formula & case & method & remark & result \\
\hline
unsupported (101) nanosheet comprising 8 cationic layers of orthorhombic Pca21-Hf$_{0.5}$Zr$_{0.5}$O$_{2}$ & polar c axis, alternate Hf and Zr layers, under -3% biaxial strain, OH⁻/H⁺ capping, 1 of each per 35 Å² cell, OH⁻ on the positive face and H⁺ on the negative face & r2SCAN+rVV10 & not checked against measurements; the bare film is only metastable & total-energy change per pair of compensating surface charges, relative to the bare film, with H$_{2}$O consumed (negative if favored) -4.002 eV \\
slab model of the tetragonal ZrO$_{2}$ (110) surface (P42/nmc, free-standing, 6 cation layers) & indexed with a = 3.6 Å, b = 3.6 Å, c = 5.2 Å, coverage of 3 H$_{2}$O per 26 Å² on each surface & r2SCAN on r2SCAN+rVV10 geometries & the same calculation in r2SCAN+rVV10 missed its lab check; the bare film is only metastable & total-energy change on adsorption per H$_{2}$O added to the pristine slab (negative if stabilizing) -1.348 eV \\